Compound  Space group  Case  Theory  Result
PdNiTe4  P2/m  +4.5% shear strain between [001] and [010]  DFT-LDA  density of states N(E) averaged over approximately E_F ± 0.2 eV 0.460 states/eV per atom; E_strain 6.737 meV/atom; τ_shear 2.095 GPa
Ag2CuSn  P4/mmm  -  HISS+SOC  density of states N(E) averaged over approximately E_F ± 0.2 eV 0.256 states/eV per atom; mean Fermi velocity ⟨v_F⟩ 12.74 10⁵ m/s
Sb3 Se2  R-3m  in the unit cell of Sb3Te2  r2SCAN meta-GGA  density of states N(E) averaged over approximately E_F ± 0.2 eV 0.767 states/eV per atom
Ag1 Sc1 Zn2  Fm-3m  -  HSEsol+SOC  density of states N(E) averaged over approximately E_F ± 0.2 eV 0.316 states/eV per atom; mean Fermi velocity ⟨v_F⟩ 7.003 10⁵ m/s
D022 VNi3  I4/mmm  +1.5% (001) biaxial strain, out-of-plane dimension fixed  TM  density of states N(E) averaged over approximately E_F ± 0.2 eV 0.660 states/eV per atom; mean Fermi velocity ⟨v_F⟩ 2.696 10⁵ m/s; E_strain 8.055 meV/atom; average in-plane normal stress (+ tensile, − compressive) 7.816 GPa
Ag3 Pt1  P63/mmc  -  HSE06 hybrid DFT  density of states N(E) averaged over approximately E_F ± 0.2 eV 0.249 states/eV per atom
TiHfCN  I-4m2  -  HISS  density of states N(E) averaged over approximately E_F ± 0.2 eV 0.208 states/eV per atom
B1 Cu4 P1  P4/mmm  -  SCAN  density of states N(E) averaged over approximately E_F ± 0.2 eV 0.389 states/eV per atom
WRuN2  P3m1  -  GGA-PBEsol  density of states N(E) averaged over approximately E_F ± 0.2 eV 0.563 states/eV per atom; mean Fermi velocity ⟨v_F⟩ 3.758 10⁵ m/s; arithmetic mean of the Voigt and Reuss shear moduli 85.69 GPa; Hill-averaged Young's modulus 234.2 GPa; second-order elastic constant C11 386.0 GPa; second-order elastic constant C12 169.4 GPa
ordered GaAs0.25Sb0.75  P3m1  -  LAK  density of states N(E) averaged over approximately E_F ± 0.2 eV 0.018 states/eV per atom
Mo1 S3 Se1 Ti1  Cm  in the unit cell of TiZrS3Se  optB88-vdW  density of states N(E) averaged over approximately E_F ± 0.2 eV 0.545 states/eV per atom; spin polarization around the Fermi energy 46.63 %; maximum atom-resolved spin moment 1.405 μB
Fe1 V3  Pm-3n  -2.25% (001) biaxial strain  TM  density of states N(E) averaged over approximately E_F ± 0.2 eV 0.789 states/eV per atom; E_strain 18.68 meV/atom; average in-plane normal stress (+ tensile, − compressive) -11.72 GPa
WMoGeSi3  Cm  -  GGA-PBEsol  density of states N(E) averaged over approximately E_F ± 0.2 eV 0.101 states/eV per atom; arithmetic mean of the Voigt and Reuss shear moduli 184.1 GPa; Hill-averaged Young's modulus 429.8 GPa; isotropically averaged Drude plasma energy 2.577 eV; product of resistivity and electron mean free path, averaged over directions 48.73 10⁻¹⁶ Ω m²; VRH Poisson's ratio 0.167
Bi1 Ti1 Zn1  I4/mmm  -  HSE06 hybrid DFT  density of states N(E) averaged over approximately E_F ± 0.2 eV 0.414 states/eV per atom; arithmetic mean of the Voigt and Reuss shear moduli 48.94 GPa; Hill-averaged Young's modulus 120.2 GPa; second-order elastic constant C11 132.6 GPa; second-order elastic constant C12 51.20 GPa; second-order elastic constant C13 40.73 GPa
Cu3Au-type Pt3Cd  -  +0.8% (001) biaxial strain  r²SCAN+SOC  density of states N(E) averaged over approximately E_F ± 0.2 eV 0.881 states/eV per atom; mean Fermi velocity ⟨v_F⟩ 3.890 10⁵ m/s; E_strain 1.188 meV/atom; average in-plane normal stress (+ tensile, − compressive) 1.441 GPa
Cu1 P2 Sn1  I-42d  -  PBEsol+SOC  density of states N(E) averaged over approximately E_F ± 0.2 eV 0.500 states/eV per atom